First-principles data

When F on C's site next to vanadium (V, which isn't a vacancy) on Si's site in 4H-SiC in P63mc (4H polytype, charge -1, spin 3/2, on the hexagonal site of Si and the quasi-cubic site of C, about Cs symmetry, nucleus: Si with 4 C at 1.84 to 1.91 Å, 3.17 Å from the atom with the most spin, mean of 2 alike) is calculated with r²SCAN on HSE06 geometries, the N↑ − N↓ in the atom's Voronoi cell is 0.013 electrons. When a La-on-Hf substitution paired with a F-on-O substitution in monoclinic HfO2 in No. 14 (charge -1, spin 1/2, on the O site with 3 Hf at a mean 2.08 Å, about C1 symmetry, nucleus: Hf with 7 O at 2.05 to 2.23 Å, 3.54 Å from the atom with the most spin) is calculated with r²SCAN on HSE06 geometries (remark: this charge is never the stable one), the N↑ − N↓ in the atom's Voronoi cell is 0.013 electrons.